Task: estimate the HSE06 result for monoclinic BiCu(PO₄)₂ (P2₁/m).
Answer: calculated band gap 0.80 eV

Task: estimate the r2SCAN result for tetragonal Ta₄CoAl (P4/mcc).
Answer: electrons per atom (filled shells, Ta 5d) 4.0, band centre from the Fermi level (filled shells, Ta 5d) -2.04 eV, electrons per atom (filled shells, Co 3d) 7.8, band centre from the Fermi level (filled shells, Co 3d) -2.31 eV, electrons per atom (filled shells, Al 3p) 2.5 and band centre from the Fermi level (filled shells, Al 3p) -3.00 eV

Task: estimate the r2SCAN result for tetragonal VZn₂ (I4/mmm).
Answer: magnetic moment 0.00 μB/atom

Task: estimate the r2SCAN result for SrNbF7 (P21/m).
Answer: elastic constant (C44) 32.4 GPa, elastic constant (C55) 38.3 GPa, elastic constant (C66) 27.8 GPa, elastic constant (C15) -4.9 GPa, elastic constant (C25) -0.9 GPa and elastic constant (C35) 14.1 GPa

Q: What does r2SCAN give for hexagonal Zr₃ZnAl₃Ge₂ (P6̄2m)?
A: The states at the Fermi level is 0.56 per eV per atom.

Q: What does r2SCAN give for orthorhombic Pb₂FePaO₈ (Cmmm)?
A: The hole mass (along a) is 2.0 m_e, the hole mass (along c) is 2.3 m_e and the hole mass (along b) is 9.7 m_e.

Task: estimate the r2SCAN result for tetragonal CaHfTiIr₂ (I4̄m2).
Answer: electrons per atom (filled shells, Hf 5d) 3.1, band centre from the Fermi level (filled shells, Hf 5d) -2.72 eV, electrons per atom (filled shells, Ti 3d) 2.8, band centre from the Fermi level (filled shells, Ti 3d) -2.18 eV, electrons per atom (filled shells, Ir 5d) 8.1 and band centre from the Fermi level (filled shells, Ir 5d) -3.16 eV

Q: What does r2SCAN give for NaGdW2O8 (I-4)?
A: The quadrupole coupling size (Gd) is 241 MHz and the highest NQR line (Gd) is 120 MHz.

Task: estimate the r2SCAN result for triclinic Sr₂YF₈ (P1̄).
Answer: volume 13.7 Å³/atom

Task: estimate the r2SCAN+U result for SrMnAsO6 (P312).
Answer: electrons per atom (filled shells, Mn 3d) 4.8, band centre from the Fermi level (filled shells, Mn 3d) -3.74 eV, electrons per atom (filled shells, As 4s) 0.6, band centre from the Fermi level (filled shells, As 4s) -8.79 eV, electrons per atom (filled shells, As 4p) 1.1 and band centre from the Fermi level (filled shells, As 4p) -5.17 eV

Q: What does r2SCAN give for rhombohedral Ca₂YCu₂Al₇ (R3̄m)?
A: The shear modulus is 56.8 GPa, the Young's modulus is 137 GPa, the Poisson ratio is 0.21, the density is 3.58 g/cm³, the hydrostatic bulk modulus is 78.3 GPa and the universal anisotropy index is 0.05.

Task: estimate the r2SCAN+rVV10 result for triclinic Tl₂ZnSnCl₆ (P1).
Answer: distance to the next valence band 0.52 eV